Computed values

Si dangling bond (backed by three Si) near the interface of HfO2/SiO2 on Si(001) (model 2), 0.6 Å into the Si from interface 4, the lower (001) face of Si against SiO2 by HSE06 (remark: one site in one model; shallow levels aren't counted) -> stable charge with the Fermi level at the VBM of Si 0.00 e, stable charge with the Fermi level at the CBM of Si -1 e
H$_2$F$_3$⁻-induced splitting of Si(OSiH$_3$)$_2$(OH)-OSiH$_3$ (SiO$_2$ model cluster) at its Si–O bond under aqueous conditions, 3 further explicit waters, etchant at 1 mol/L, associative path by ωB97M-V/C-PCM//B3LYP-D4 (remark: this method missed its lab check) -> Gibbs energy of the reactant complex relative to the separated reactants (25 °C) 34.1 kJ/mol, Gibbs energy of the first transition state relative to the separated reactants (Si-F forms and 2 H transfers, 25 °C) 53.2 kJ/mol, Gibbs energy of the first intermediate relative to the separated reactants (adduct, 25 °C) 44.0 kJ/mol, Gibbs energy of the second transition state relative to the separated reactants (H transfer, 25 °C) 45.8 kJ/mol, Gibbs energy of the second intermediate relative to the separated reactants (adduct, 25 °C) 39.6 kJ/mol, Gibbs energy of the third transition state relative to the separated reactants (Si-O breaks, 25 °C) 42.1 kJ/mol
gas-phase dissociation Mo(CO)2(PMe3) → Mo(CO)(PMe3) + CO by r2SCAN-D4//ωB97X-D3(BJ) (remark: not checked against measurements) -> bond dissociation energy at 0 K 2.83 eV
ligand-elimination step Ru(C$_2$H$_5$)* + H* → Ru* + C$_2$H$_6$* on Ru(10-11) by optB88-vdW//rev-vdW-DF2 (remark: this method puts whole depositions too far uphill) -> reaction energy (each species adsorbed separately) 0.48 eV
c-Si, Sn–Na defect pair (Sn$_\text{Si}$–Na$_\text{i}$), charge +1 by r²SCAN (remark: such values missed their lab check; one k-point can split like atoms by about 0.3 eV; the frozen core may make Si's shifts 10 to 20% too large) -> initial-state Si 2p binding-energy shift from the perfect crystal (mean over 2 atoms 2.2 Å from the defect's centre) 0.43 eV, initial-state Si 2p binding-energy shift from the perfect crystal (mean over 4 atoms 3.2 Å from the defect's centre) 0.42 eV, initial-state Si 2p binding-energy shift from the perfect crystal (mean over 2 atoms 3.5 Å from the defect's centre, the lower in value of 2 sorts there) 0.17 eV, initial-state Si 2p binding-energy shift from the perfect crystal (mean over 2 atoms 3.5 Å from the defect's centre, the higher in value of 2 sorts there) 0.57 eV, initial-state Si 2p binding-energy shift from the perfect crystal (one atom 4.2 Å from the defect's centre) 0.44 eV, initial-state Si 2p binding-energy shift from the perfect crystal (mean over 3 atoms 4.9 Å from the defect's centre) 0.21 eV
dissociation of adsorbed CHNH$_2$ into adsorbed CHNH and H on the N/Ti-terminated TiN(100) surface by rev-vdW-DF2 (remark: not checked against measurements) -> reaction energy (each species adsorbed separately) 0.29 eV
hafnon (HfSiO$_4$), Y on the Hf site (YHf) by r2SCAN with HSE06 band edges (remark: a further charge may be stable; this method missed its lab check) -> highest stable charge 0.00 e, lowest stable charge -1 e
an O vacancy near the interface of amorphous HfO2 on amorphous Al2O3, 1.0 Å into the amorphous Al2O3 from interface 2, at a site bonded to 2 Al + 1 Hf by TASK (remark: one site in one model; not converged with the cell's size; a lower structure may be missing; the same calculation in HSE06 missed its lab check) -> transition level above valence band of amorphous HfO2 (+2/0) 3.36 eV
SiOCH, modeled as methylated amorphous SiO$_2$ with 2.8 Si-CH$_3$ and 1.4 OH per nm², reaction OH* + pyrrole → NC4H4* + H2O, 1.45 nm² cell, gas at 10 Pa by transition-state theory on HSE06-D3(BJ)//r2SCAN+rVV10 (remark: r2SCAN+rVV10 missed its lab check on sticking probabilities; one patch of a glass that a learned potential made; the slab may have a lower form) -> Arrhenius activation energy of the reaction from the adsorbed state (250 °C) 1.96 eV, log10 of the rate constant of the reaction from the adsorbed state in s⁻¹ (250 °C) -7.1, log10 of the reverse rate constant in s⁻¹ (250 °C) -1.4, log10 of the reaction probability per collision (250 °C) -17.2
wurtzite AlN with Ga on 16.7% of the cation sites and La on 16.7% of the cation sites, stress-free, one quasi-random Al32Ga8La8N48 cell, single domain by HSE06 (remark: the same calculation in r2SCAN+rVV10 missed its lab check) -> piezoelectric constant d33 5.5 pm/V, piezoelectric constant d31 -2.7 pm/V, piezoelectric constant d15 -6.4 pm/V, piezoelectric constant d33,f of a clamped film (along c) 3.75 pm/V
dissociation of adsorbed BHCl$_2$ into adsorbed BCl$_2$ and H on Co(0001) by harmonic transition-state theory on RPBE//rev-vdW-DF2 -> log10 of the forward rate constant in s⁻¹ (200 °C) 11.6, log10 of the forward rate constant in s⁻¹ (300 °C) 12.0, log10 of the forward rate constant in s⁻¹ (400 °C) 12.3, log10 of the backward rate constant in s⁻¹ (300 °C, per site at unit coverages) 12.4, log10 of the reaction probability per collision from the gas (300 °C) -0.5
WO(NH$_2$)$_2$⁺ formation from gas-phase WO$_2$(NH$_2$)$_2$ (e⁻ + WO$_2$(NH$_2$)$_2$ → WO(NH$_2$)$_2$⁺ + O + 2e⁻) by B2GP-PLYP-D3(BJ)//ωB97X-D3(BJ) (remark: not checked against measurements) -> thermochemical threshold energy at 0 K 14.37 eV
sapphire (Al$_2$O$_3$), C–vacancy defect pair (CAl–VAl), charge +2, spin 2, about C1 symmetry, nucleus: O with 3 Al at 1.89 to 1.98 Å, with the most spin, mean of 2 alike by r2SCAN on HSE06 geometries (remark: the ground state is unsure) -> quadrupole coupling eQVzz/h of ¹⁷O -10.7 MHz, net spin on the atom (in its Voronoi cell) 0.703 electrons
non-crystalline InGaZnO$_4$ formed by cooling at 270 kelvin per picosecond, Ga atom (neighbours O at 1.83, 1.86 and 1.87 Å; H at 1.60 Å; nearest metal In at 3.25 Å; 1.6 Å from the defect) at an O vacancy holding one H (charge -1; as H on metal; the missing O was bonded to 2 In, 1 Ga and 1 Zn; nearest metals Zn at 1.8 Å, In at 1.8 Å, Ga at 1.9 Å, In at 2.7 Å and Ga at 3.3 Å) by LAK ΔSCF on r2SCAN geometries (remark: not checked against measurements; a learned potential made the glass; it may ionize in a larger cell; metals trap two of the electrons, and in HSE06 such forms are almost never as stable as charge +1; includes a lasting rearrangement of the glass; without the cell's charged background, about 0.2 eV higher per unit of positive charge) -> core-level Ga 2p binding-energy shift (relative to its element's mean in the defect-free film) 0.00 eV
orthorhombic PdSi by RPBE//rev-vdW-DF2 (remark: not checked against measurements; counts from a falsely ferromagnetic state of an element) -> harmonic free energy of formation at 200 °C -0.517 eV/atom, harmonic free energy of formation at 300 °C -0.519 eV/atom, harmonic free energy of formation at 400 °C -0.521 eV/atom
CH$_3$CH$_2$CH$_3$* → CH$_3$CH$_2$CH$_2$* + H* on the N-terminated ε-TaN(10-11) surface by harmonic transition-state theory on RPBE//rev-vdW-DF2 -> log10 of the forward rate constant in s⁻¹ (200 °C) 8.7, log10 of the forward rate constant in s⁻¹ (300 °C) 9.3, log10 of the forward rate constant in s⁻¹ (400 °C) 9.8, log10 of the backward rate constant in s⁻¹ (300 °C, per site at unit coverages) 4.6, log10 of the reaction probability per collision from the gas (300 °C) -6.8
the gas-phase dissociation BF2(NH3) → BF2 + NH3 by CCSD(T)//ωB97X-D3(BJ) (remark: not checked against measurements) -> bond dissociation energy at 0 K 0.73 eV
clean Si-Co-Si trilayer-terminated CoSi$_2$(111), surface Co atom (bonded to H and 7 Si; 0.5 Å below the adsorbate-free surface's top heavy atom; one of 2 alike) beside reacted trisilylamine (split into H7NSi3 (on Co and Si), H (on Co) and H (on Co and Si)), coverage 0.91 per nm² by r2SCAN ΔSCF on r2SCAN+rVV10 geometries (remark: its lab check passed, but had no case like this; other products may be lower) -> core-level Co 2p3/2 binding-energy shift (relative to the substrate's own line) -0.01 eV, initial-state part of the Co 2p3/2 shift (relative to the substrate's own line) 0.12 eV, final-state (screening) part of the Co 2p3/2 shift (relative to the substrate's own line) -0.13 eV
Ni(CH2CHCH) adsorbed on Ni/Si-terminated NiSi(111) by RPBE//rev-vdW-DF2 (remark: the same calculation in rev-vdW-DF2 missed its lab check) -> formation energy (against Ni(s), CH4(g) and H2(g)) 2.66 eV
F in place of O at the 180° domain wall on (010) in polar orthorhombic (Pca21) Hf0.5Zr0.5O2, with the tetragonal pattern reversed and the polar layers in register, which is locally Pbca, cations ordered in planes that alternate along c, charge +1, defect at (0.25, 0.75, 0.25) of the non-polar parent's cell, 3-fold O site, one defect per 53 Å² of wall, wall moving with oxygen crossing the cation plane by r2SCAN on r2SCAN+rVV10 geometries (remark: not checked against measurements) -> barrier for the same area of wall without the defect 0.774 eV
free-standing single layer of GaSe with one Ga atom missing by r2SCAN+rVV10 (remark: not checked against measurements) -> formation energy when neutral (from solid Ga) 2.95 eV, formation energy when neutral (Ga-rich) 2.95 eV, formation energy when neutral (Se-rich) 1.69 eV
gas-phase reaction Mo(SiMe3)F5 → MoF5 + SiMe3 by a collision-limit estimate on PBE0-D3(BJ) (remark: not checked against measurements) -> log10 of an upper bound on the high-pressure rate constant in s⁻¹ (200 °C) 4.8, log10 of an upper bound on the high-pressure rate constant in s⁻¹ (300 °C) 7.4, log10 of an upper bound on the high-pressure rate constant in s⁻¹ (400 °C) 9.2
cleavage of bromine from surface-bound SiBr$_3$I, with SiBr$_2$I and Br both staying adsorbed, on TaSi$_2$(10-12) terminated by silicon by r2SCAN+rVV10//rev-vdW-DF2 (remark: the same calculation in rev-vdW-DF2 missed its lab check) -> activation barrier from the adsorbed reactant 0.48 eV, energy of the transition state relative to the gas-phase reactant -0.07 eV
gaseous carbonyl fluoride (COF2), O atom (bonded to C), isolated molecule by r2SCAN on r2SCAN+rVV10 geometries -> Bader charge of O (ground state) -1.14 e, Bader charge of O (with the core hole, counting its charge) -0.59 e